{"formula": "Li3ZnScS4", "sg": "#6", "xc": "r²SCAN", "calculated density [g/cm³]": 2.65, "energy relative to the most stable decomposition products [meV atom⁻¹]": 71, "cohesive energy per atom [eV per atom]": 4.00}
{"formula": "Ba2HfZrO6", "sg": "#123", "xc": "r²SCAN", "calculated energy band gap [eV]": 3.93}
{"formula": "LuI3", "sg": "#148", "xc": "r²SCAN+D4", "average volume per atom [Å³/atom]": 41.8}
{"formula": "Mn3FeGeSb", "sg": "#25", "xc": "r²SCAN", "enthalpy of formation [eV per atom]": -0.12}
{"formula": "LuAgF4", "sg": "#2", "xc": "HSE", "calculated energy band gap [eV]": 4.39}
{"formula": "RhAsTe", "sg": "Pca21", "xc": "r²SCAN+rVV10", "average volume per atom [Å³/atom]": 19.7}
{"formula": "K2AgF4", "sg": "P21/c", "xc": "HSE", "calculated energy band gap [eV]": 3.00}
{"formula": "Rb2Sc2SnSe5", "sg": "#11", "xc": "HSE", "calculated lowest direct bandgap [eV]": 1.68}